Task: estimate the r2SCAN ΔSCF on r2SCAN+rVV10 geometries result for an N atom (bonded to H and 2 C, and to Ge of the surface) of intact adsorbed HNMe2 on clean Ge(100)-p(2×2) surface with asymmetric dimers (coverage 0.78 × 10¹⁴ cm⁻²).
Answer: N 1s binding energy (referenced to the vacuum level of the adsorbate-free surface, calibrated to one measured line) 405.68 eV

Task: estimate the transition-state theory on r2SCAN+rVV10 result for the reaction Si-C + H2S → Si-SH + H-C of one molecule with one Si-C bond in organosilicate glass (SiCOH) with CH2 as a quarter of its bridges (modelled as Si32C16O48H32) (at one 1.9 Å bond picked for a low product, with the attacked Si bonded to 1 O and 3 C, and the leaving C to 2 H and 2 Si at angles of 108°, 109° and 117° to the bond) (remark: not checked against measurements; the glass is a bond-switching model; no tunnelling or back reaction).
Answer: log10 of the pre-exponential factor in s⁻¹ at 25 °C, including the zero-point contribution 14.5, log10 of the reaction rate constant k in s⁻¹ at 400 °C, starting from the molecular precursor state beside the bond -6.3, log10 of the reaction rate per bond in s⁻¹ at 400 °C, in equilibrium with the gas at 1 bar -13.8, log10 of the pre-exponential factor in s⁻¹ at 400 °C, including the zero-point contribution 13.6, log10 of the reaction rate constant k in s⁻¹ at 900 °C, starting from the molecular precursor state beside the bond 2.0 and log10 of the reaction rate per bond in s⁻¹ at 900 °C, in equilibrium with the gas at 1 bar -5.4

Task: estimate the HSE06 result for the Ga_In-O_i complex in bixbyite In2O3 [Ia-3] (charge +1, spin 1/2, on the In site with 6 O at a mean 2.19 Å, about C1 symmetry, nucleus: O with 1 O at 1.32 Å, 1 Ga at 2.01 Å and 1 In at 2.43 Å, part of the defect and with the most spin).
Answer: isotropic hyperfine interaction with the oxygen-17 nucleus -49.8 MHz, anisotropic ¹⁷O hyperfine coupling constant b (A∥ = a + 2b) -99.7 MHz, ¹⁷O quadrupole coupling constant 14.5 MHz, quadrupole asymmetry parameter 0.87, integrated spin magnetization in the atom's Voronoi volume 0.562 electrons and l = 0 projected spin population in the atom's PAW sphere 0.010 electrons

Task: estimate the PBEsol ΔSCF on r2SCAN+rVV10 geometries result for a Ni atom (in C10H10Ni; bonded to 8 C) of reacted NiCp2 (inserted into a surface Si-Si bond) on Si(100)-(2×1) with one OH and one H coadsorbed on each dimer in a non-alternating arrangement along the row (coverage 0.85 × 10¹⁴ cm⁻²) (remark: not checked against measurements; the surface is metastable, as it has a lower form; other products may be lower; less sure for a transition metal in a compound).
Answer: Ni 2p3/2 BE shift from Ni with 4 bonded C neighbors in Ni(CO)4 vapor -3.72 eV

Q: What does harmonic transition-state theory on rev-vdW-DF2 give for the reaction SiH(CH3)3* → SiH(CH3)2* + CH3* on Ru(0001) precovered with 3.1 Me-amd per nm² (1.59 nm² cell, Me-amd: N,N'-dimethylacetamidinate) (remark: this method missed its lab check on clean surfaces' barriers; the barrier may be too high, as the path starts above the reactants' lowest state; the barrier may be too low, as DFT didn't follow the whole path; may be too fast, as any rise to the separated fragments isn't counted)?
A: The log10 of the rate constant of the forward reaction in s⁻¹ at 200 °C is -12.6, the log10 of the rate constant of the forward reaction in s⁻¹ at 300 °C is -8.3, the log10 of the rate constant of the forward reaction in s⁻¹ at 400 °C is -5.2 and the common logarithm of the reaction probability per surface collision from the gas phase at 300 °C, layer blocking not included is -21.0.

Task: estimate the HSE06 ΔSCF on r2SCAN geometries result for a Ga atom (neighbours O at 1.86, 1.91, 1.94 and 2.26 Å; H at 1.68 Å; nearest metal Zn at 3.02 Å; 1.68 Å from the defect) at an O vacancy with one H 5.5 Å away (charge +1; as H on metal; the missing O was bonded to 1 In and 2 Ga; the metals nearest to the vacant site are Ga at 1.8 Å, Ga at 2.1 Å, In at 2.3 Å, Ga at 2.8 Å and Ga at 3.3 Å) in amorphous phase of In-Ga-Zn-O with 2:3:1 cation stoichiometry (remark: not checked against measurements; a learned potential made the glass; without the cell's charged background, about 0.2 eV higher per unit of positive charge).
Answer: ΔEB(Ga 2p) with respect to the pristine-film Ga average 0.40 eV

Task: estimate the rev-vdW-DF2 result for the reaction SiH3CH3* → CH3* + SiH3* on Si-terminated tetragonal MoSi2(112) precovered with 19.4 Mo per nm² (1.24 nm² cell) (remark: this method missed its lab check on clean surfaces' barriers).
Answer: ETS − E(gas-phase reactant) -1.70 eV

Q: What does r2SCAN give for RuSi [Pm-3m] (under a constant hydrostatic pressure of 8 GPa, in tension along [111], other stresses relaxed, stress and strain counted from the hydrostatic state) (remark: past the first instability in r2SCAN)?
A: The transverse strain along [1-10] at 10% tensile strain is -2.9 %, the transverse strain along [1-10] at 12.5% tensile strain is -3.5 %, the transverse strain along [1-10] at 15% tensile strain is -4.0 %, the transverse strain along [1-10] at 17.5% tensile strain is -4.6 %, the transverse strain along [1-10] at 20% tensile strain is -5.2 % and the transverse strain along [1-10] at 22.5% tensile strain is -5.8 %.

Task: estimate the HSE06-D3(BJ)//r2SCAN+rVV10 with a ωB97M-V cluster correction result for the etch step (*GeF)(*Si)2SiF + F(g) → (*Si)2SiF2 + *GeF• (F• breaking the Si-Ge dimer bond, from the Si side) on F-terminated Si0.5Ge0.5(100)-(2×1) surface with one F per dimer atom (before the step the site Si has bonds of 1.59 (to F), 2.35 and 2.36 (to Si) and 2.47 Å (to Ge), 1.22 nm² slab cell) (remark: not checked against measurements; one random arrangement of the alloy).
Answer: reaction energy relative to the separated reactants -4.46 eV

Q: What does LAK on r2SCAN geometries give for an O atom (bonded to 1 Ga and 2 Zn at 1.80 to 1.92 Å) in non-crystalline Ga-Zn oxide of metal composition Ga:Zn = 2:1 (pristine structure from quench run 6) (remark: such values missed their lab check; a learned potential made the glass)?
A: The C_Q(¹⁷O) is 5.25 MHz.

Q: What does LAK on r2SCAN geometries give for a Zn atom (with a share of the trapped electrons; neighbours O at 1.98, 2.00 and 2.18 Å; nearest metal Zn at 2.46 Å; 1.67 Å from the defect) at an O vacancy (charge 0; the missing O was bonded to 4 Zn; nearest metals Zn at 1.7 Å, Zn at 1.7 Å, Zn at 1.8 Å, Zn at 2.4 Å and Zn at 3.2 Å) in amorphous In-Zn oxide (In:Zn = 1:5) (remark: such values missed their lab check; a learned potential made the glass)?
A: The electric quadrupole interaction constant C_Q(⁶⁷Zn) is 20.0 MHz and the η (EFG) is 0.46.

Task: estimate the HSE06 on r2SCAN geometries result for an In atom (neighbours O at 2.07, 2.12, 2.15 and 2.16 Å; H at 1.89 Å; nearest metal In at 3.30 Å; 1.9 Å from the defect) at an O vacancy holding one H (charge -1; as H on metal; the missing O was bonded to 3 In and 1 Ga; nearest metals In at 1.8 Å, Ga at 1.9 Å, In at 2.4 Å, In at 2.8 Å and In at 3.4 Å) in amorphous phase of In-Ga-Zn-O with 10:1:1 cation stoichiometry (remark: such values missed their lab check, which had only other elements; a learned potential made the glass; it may ionize in a larger cell; metals trap two of the electrons, and in HSE06 such forms are almost never as stable as charge +1; the sign means little, as η is near 1).
Answer: indium-115 quadrupolar coupling C_Q -241 MHz and η (EFG) 0.94

Task: estimate the LAK on r2SCAN geometries result for an O atom (bonded to 1 In and 3 Zn; 3.50 Å from the defect) at an O vacancy holding two H (charge +2; as one H on metal and a hydroxyl; the missing O was bonded to 1 In and 3 Zn; nearest metals Zn at 1.9 Å, Zn at 2.0 Å, In at 2.2 Å, Zn at 2.2 Å and Zn at 2.8 Å) in non-crystalline In-Zn oxide of metal composition In:Zn = 1:2 (remark: such values missed their lab check; a learned potential made the glass).
Answer: C_Q(¹⁷O) 1.59 MHz

Q: What does rev-vdW-DF2 give for atomic Cl on Si-terminated PtSi(011) (b < a < c setting) with 15.8 Si per nm² preadsorbed (in-plane cell area 1.58 nm²) (remark: the surface itself rearranges; the layer rearranges into a lower form than its reference; the search may have missed a lower arrangement of the layer)?
A: The Bader charge on the adsorbate (net) is -0.74 e, the adsorption-induced work function change is 0.21 eV and the highest adsorbate normal-mode frequency (harmonic approximation) is 331 1/cm.

Q: What does rev-vdW-DF2 give for the reaction CH3CH(CH3)OH* → CH3CH(CH3)O* + H* on Mo(110) with 1.1 toluene per nm² preadsorbed (in-plane cell area 1.75 nm²) (remark: this method missed its lab check on clean surfaces' barriers; the clean surface's cell may differ in width)?
A: The change in transition-state energy from the clean surface, with both energies relative to the gas is 0.08 eV.

Task: estimate the HSE06 result for F on O's site next to Ti on Mg's site in MgO [Fm-3m] (charge 0, spin 3/2, about Cs symmetry, nucleus: O with 6 Mg at 2.09 to 2.14 Å, 4.58 Å from the atom with the most spin, mean of 2 alike).
Answer: ¹⁷O HFC principal value Aii (lowest in magnitude) -1.60 MHz, oxygen-17 hyperfine interaction tensor eigenvalue with the middle absolute value -1.61 MHz, principal component of A(¹⁷O) with the largest absolute value -2.13 MHz and core spin-polarisation contribution to A_iso(¹⁷O) 0.00 MHz

Q: What does r2SCAN ΔSCF on r2SCAN+rVV10 geometries give for a surface O atom (bonded to H and Si, and to Co of the adsorbate; donating an H bond to O; 0.1 Å below the adsorbate-free surface's top heavy atom) beside the adsorbed product of the step O-Co(C5H5)* + H2S → O-Co(SH)* + CpH (earlier: CoCp2 binds at O-H and loses Cp as CpH) on (101) face of alpha-cristobalite SiO2 carrying 4.9 hydroxyls per square nanometre as single silanols (coverage 0.61 × 10¹⁴ cm⁻²) (remark: its lab check passed, but had no case like this; the product may have lower forms)?
A: The O 1s binding energy (referenced to the vacuum level of the adsorbate-free surface, calibrated to one measured line) is 539.37 eV, the ΔBE(O 1s) vs. the substrate peak is 1.40 eV, the initial-state contribution to the O 1s core-level shift relative to the substrate peak is 1.25 eV and the relaxation contribution to the O 1s chemical shift with respect to the substrate peak is 0.15 eV.

Q: What does rev-vdW-DF2 give for AlH(CH3)2/Al-terminated RuAl(100) with an Cl precoverage of 5.6 nm⁻² (in-plane cell area 1.07 nm²) (remark: the search may have missed a lower arrangement of the layer)?
A: The Bader charge on the adsorbate (net) is -0.19 e, the adsorption-induced work function change is -0.57 eV and the highest adsorbate normal-mode frequency (harmonic approximation) is 3014 1/cm.

Task: estimate the r2SCAN ΔSCF on r2SCAN+rVV10 geometries result for a surface Hf atom (bonded to 6 O, and to Cl of the adsorbate; 1.8 Å below the adsorbate-free surface's top heavy atom) beside the adsorbed product of the step O-H* + VOCl3 → O-VOCl2* + HCl on hydroxylated monoclinic HfO2(-111) surface (2.3 terminal OH/nm², 2.3 bridging OH/nm²) (coverage 0.76 × 10¹⁴ cm⁻²) (remark: its lab check passed, but had no case like this; the product may have lower forms; less sure for a transition metal in a compound).
Answer: ΔBE(Hf 4f7/2) vs. the substrate peak 0.09 eV, initial-state contribution to the Hf 4f7/2 core-level shift relative to the substrate peak 0.06 eV and relaxation contribution to the Hf 4f7/2 chemical shift with respect to the substrate peak 0.03 eV

Q: What does r2SCAN on r2SCAN+rVV10 geometries give for a C atom (bonded to 3 H and Ga; one of 3 alike) of intact adsorbed GaMe3 on β-Si3N4(0001) (6.0 OH/nm², 6.0 NH/nm²) (coverage 0.67 × 10¹⁴ cm⁻²) (remark: the surface is metastable, as it has a lower form)?
A: The ground-state q_Bader(C) is -0.41 e, the Bader atomic charge q(C) in the core-hole final state, hole charge counted is -1.21 e, the extra electrons in the adsorbate's Bader volumes with the core hole relative to the ground state (overestimate of charge transfer) is 0.07 and the full span of initial-state C 1s XPS shifts within the set of like atoms (highest − lowest) is 0.44 eV.

Task: estimate the HSE06 result for interstitial H close to the a-SiO2/(010)-oriented β-Ga2O3 interface (on the a-SiO2 side, 1.6 Å from interface 2, bonds: 1 O at charge +1, 1 Ga at charge -1) (remark: one site in one model; one charge is only metastable; the H stays a proton, with its electrons on the stack's own atoms; this method missed its lab check).
Answer: ε(+1/0) above the β-Ga2O3 valence band maximum 4.40 eV, transition level below conduction band of β-Ga2O3 (+1/0) -0.21 eV, defect level (+1/0) above EV of a-SiO2 4.20 eV and CTL (+1/0) depth below the a-SiO2 CBM 3.27 eV

Task: estimate the r2SCAN+rVV10 with PBEsol's Born charges and ε∞ result for La/Na-substituted BaTiO3 in the perovskite structure (1 Ba-site La and 1 Ba-site Na per 8 f.u.) (lowest-energy configuration found, relaxed at zero stress, space group Cm, pseudocubic axes a ≤ b ≤ c, single domain, clamped, 0 K) (remark: this method missed its lab check; functionals disagree over twofold along one direction; the cell is polar, so this may be a frozen ferroelectric's response; its force constants are noisier than usual).
Answer: ⟨εs⟩ 91.3, a-axis static dielectric constant 126, b-axis static dielectric constant 73.9 and static permittivity parallel to the c axis 73.9

Task: estimate the HSE06 (relaxed in HSE06) result for O interstitial in amorphous In-Ga-Zn-O (In:Ga:Zn = 5:1:3) (mean over sites, EF = Ec, versus ½O2) (remark: a learned potential made the glass; not checked against measurements, and a related check on crystals missed).
Answer: ΔEf (charge -2) -0.70 eV

Task: estimate the PBEsol ΔSCF on HSE06 geometries result for a Si atom (bonded to 4 Si at 2.35 to 2.37 Å; 5.6 Å from the defect's centre; 8.6 Å into the Si from the other interface) at interstitial H (charge -1; 7.4 Å into the Si from the interface) in a stack of Al2O3 on Si(001) (remark: atoms' shifts narrowly missed their lab check; one small model of the interface; the frozen core made Si's shifts 12% too large in test molecules).
Answer: ΔEB(Si 2p) relative to the same atom in the defect-free system -0.29 eV, initial-state Si 2p binding energy shift relative to the same atom in the defect-free structure -0.26 eV and final-state component of the Si 2p CLS vs. the same atom in the defect-free cell -0.03 eV

Q: What does PBEsol on r2SCAN geometries give for Sb migration by the vacancy mechanism in ScAl [Pm-3m] (on Sc's site, paired with a vacancy of Sc) (remark: not checked against measurements; may not be converged with the cell's size; the host rearranges differently round the pair and the lone vacancy; in the lowest pair an atom of Al has filled the Sc vacancy and left its own site empty)?
A: The vacancy–solute binding energy, positive for attraction is 0.88 eV.

Q: What does r2SCAN give for an O atom (bonded to 1 In and 3 Zn; 3.26 Å from the defect) at interstitial H (charge -1; as H on metal; nearest metals Zn at 1.6 Å, In at 2.6 Å, Zn at 2.7 Å, Ga at 3.1 Å and Zn at 3.1 Å) in amorphous phase of In-Ga-Zn-O with 5:1:6 cation stoichiometry (remark: such values missed their lab check; a learned potential made the glass; usually not the lowest form at this charge; includes a lasting rearrangement of the glass)?
A: The C_Q(¹⁷O) is 2.84 MHz and the η (EFG) is 0.63.

Task: estimate the HSE06 result for the N_O-N_O complex in ordered Hf0.5Zr0.5O2 [Pc] (alloy with ordered site occupancies, energetically preferred defect structure taken separately for each charge) (remark: the supercell may bias an open shell's anisotropy; not checked against measurements).
Answer: hydrostatic strain-induced shift in formation energy for charge state q = +3 at ΔV/V = -1.5%, with EF at the valence band maximum 240 meV, hydrostatic strain-induced shift in formation energy for charge state q = +3 at ΔV/V = +1.5%, with EF at the valence band maximum -261 meV, E_form(ε_biax = -2%) − E_form(ε_biax = 0), (001) plane, q = +3, EF = EV 468 meV, E_form(ε_biax = +2%) − E_form(ε_biax = 0), (001) plane, q = +3, EF = EV -606 meV, formation energy relative to the unstrained crystal at -1% strain under [100] uniaxial stress, charge +3, Fermi energy at the valence band edge 143 meV and formation energy relative to the unstrained crystal at +1% strain under [100] uniaxial stress, charge +3, Fermi energy at the valence band edge -146 meV

Q: What does TASK on r2SCAN geometries give for Ge (Fd-3m) with Be on 1.56% of the Ge sites (6.8×10²⁰ cm⁻³) (periodic array of neutral dopants, at the undoped r2SCAN lattice, no spin-orbit coupling, conduction band edge taken at L) (remark: not checked against measurements)?
A: The number of free holes per dopant atom is 2.

Task: estimate the DD-r2SCAN result for Cu on Si's site in Si2N2O [Cmc21] (net spin 3 μB at charge 0 and 2 μB at charge -1) (remark: such values missed their lab check).
Answer: PL band width W(0 K) for electron capture by the 0 state 0.62 eV and emission linewidth at 0 K for hole capture by the -1 charge state 0.55 eV

Q: What does r2SCAN give for Si-doped MgZnO2 (Pmc2₁) with 3.12% of the Mg sites replaced by Si (6.6×10²⁰ cm⁻³) (ordered alloy, periodically repeated neutral dopants, lattice constants fixed at the undoped r2SCAN values, no SOC) (remark: not checked against measurements)?
A: The host-core-aligned shift of the valence band maximum (VBM) with doping is -0.005 eV, the VBM spectral weight is 89 %, the Si contribution to the valence band maximum is 0.0 %, the CBM shift upon doping, with host-core alignment is -0.115 eV, the Bloch spectral weight of the CB edge is 97 % and the projection of the CBM state onto Si is 0.8 %.

Task: estimate the r2SCAN-D4//ωB97X-D3(BJ) result for the gas-phase dissociative ionization e⁻ + P(NEtMe)2(OH) → P(NEtMe)(OH) + NEtMe⁺ (rearranged) + 2 e⁻ (remark: not checked against measurements).
Answer: thermochemical threshold Eth(0 K) 8.08 eV

Task: estimate the CCSD(T)//ωB97X-D3(BJ) result for the gas-phase dissociative ionization e⁻ + SeMe(NEt2) → SeMe⁺ + NEt2 + 2 e⁻ (remark: not checked against measurements).
Answer: thermochemical threshold Eth(0 K) 10.92 eV